Calculated properties

When the (100) surface of BaCdBiF in P4/nmm, no. 129 (6.9 Å film) is calculated with rev-vdW-DF2, the electron affinity χ is 2.91 eV.
When an isolated sheet of SnGeSe₂ is calculated with r²SCAN, the electron affinity χ is 3.33 eV.
We ran LDA on an isolated sheet of TeAsCl in P3m1, no. 156 (1 layer) (remark: doubtful) and found that its electron affinity χ is 3.81 eV.
When a (010)-oriented film of AcLaS₄ (about 8 Å thick (on the ordered crystal's own axes), with Sc for the outermost Ac) is calculated with HSE06, the electron affinity χ is 3.27 eV.
We ran rev-vdW-DF2 on a (100)-oriented film of Li₅CuO₄ (about 10 Å thick (on the ordered crystal's own axes)) and found that its electron affinity χ is 3.44 eV.
We ran HSE06 on the (010) surface of BaScAuTe₃ in P2₁/m, no. 11 (13.0 Å film) and found that its electron affinity χ is 3.36 eV.
When the (010) surface of MgHg₂SeTe₂ in Cm, no. 8 (6.8 Å film) is calculated with HISS+SOC, the electron affinity χ is 3.72 eV.
We ran HSE06 on the (112̄0) surface of Li₂TlAsI₆ in R3̄, no. 148 (10.8 Å film) and found that its electron affinity χ is 4.01 eV.
We ran r²SCAN on the (101̄0) surface of Sr₂CdO₃ in P3̄m1, no. 164 (9.2 Å film) and found that its electron affinity χ is 2.24 eV.
When the (001) surface of ZrO2 in C2/m (13.0 Å film) is calculated with r²SCAN, the electron affinity χ is 3.75 eV. When ZrO2 (phase not stated) is measured, the electron affinity is 2.5 eV.
When the (010) surface of Ag₂TlAsS₄ in I222, no. 23 (16.9 Å film) is calculated with WC (remark: doubtful: the cells may differ in a second way, such as a distortion that only some of them made, so their differences needn't come from the stated change), the electron affinity χ is 4.16 eV.
We ran mTASK on the (112̄0) surface of LiAuH₂ in R3̄m, no. 166 (7.8 Å film) and found that its electron affinity χ is 2.29 eV.
We ran HSE06 on the (112̄0) surface of YInSe₃ in R3c, no. 161 (14.1 Å film) and found that its electron affinity χ is 4.71 eV.
When the (001) surface of AlSiP3 in Pnma (12.1 Å film) is calculated with revTPSS, the electron affinity χ is 4.61 eV.
We ran optB88-vdW on the (001) surface of LaSbO₄ in I4₁/a, no. 88 (8.7 Å film) and found that its electron affinity χ is 4.08 eV.
We ran r2SCAN+SOC on the (112̄0) surface of CaHSBr in P6₃mc, no. 186 (6.5 Å film) and found that its electron affinity χ is 1.74 eV.
When the (110) surface of PbClBr in Pnma, no. 62 (7.8 Å film) is calculated with LDA, the electron affinity χ is 3.76 eV.
We ran r²SCAN on the (001) surface of Ag₂SeO₄ in Fddd, no. 70 (9.4 Å film) and found that its electron affinity χ is 5.32 eV.
We ran r²SCAN on the (010) surface of CsLiPbSe₂ in C2/m, no. 12 (9.0 Å film) and found that its electron affinity χ is 1.44 eV.
We ran optB88-vdW on the (100) surface of Cs₂CuAuCl₆ in I4/mmm, no. 139 (7.1 Å film) and found that its electron affinity χ is 4.99 eV.
We ran rSCAN on the (112̄0) surface of Mg₂Pb₃S₃Se₂ in R3̄m, no. 166 (8.0 Å film) and found that its electron affinity χ is 3.19 eV.
We ran SOGGA on the (010) surface of MnZnF₄ in P2₁/c, no. 14 (4.8 Å film) (remark: not the ground state) and found that its electron affinity χ is 4.15 eV.
When the (110) surface of CaSn₂S₃ in I4/mmm, no. 139 (5.7 Å film) is calculated with optPBE-vdW, the electron affinity χ is 2.70 eV.
When the (100) surface of Pb₂SeTe in I4₁/amd, no. 141 (15.7 Å film) is calculated with HSE06, the electron affinity χ is 3.69 eV.
When the (010) surface of CdSbO₂Cl in P2₁/m, no. 11 (10.0 Å film) is calculated with vdW-DF3-opt1, the electron affinity χ is 3.67 eV.
When an isolated sheet of HfSnSe₄ in P2₁/m, no. 11 (1 layer) is calculated with HSE06+D3, the electron affinity χ is 5.01 eV.
We ran r²SCAN on the (010) surface of KTlCdSnTe₄ in I222, no. 23 (16.8 Å film) and found that its electron affinity χ is 4.28 eV.
When the (112̄0) surface of Cd₃Zn₂SeTe₄ in R3m, no. 160 (4.4 Å film) is calculated with HSE06, the electron affinity χ is 3.12 eV.
When the (001) surface of avogadrite (KBF4) in Pnma (10.5 Å film) is calculated with LDA, the electron affinity χ is 1.68 eV.
We ran MS1 on the (110) surface of MoGeO₄ in I4₁md, no. 109 (6.8 Å film) and found that its electron affinity χ is 4.76 eV.
We ran LDA on the (001) surface of Cs₂CaF₄ in I4/mmm, no. 139 (14.7 Å film) and found that its electron affinity χ is 0.77 eV.
When the (010) surface of SrSn₂Te₃ in C2/m, no. 12 (20.5 Å film) is calculated with r²SCAN, the electron affinity χ is 4.72 eV.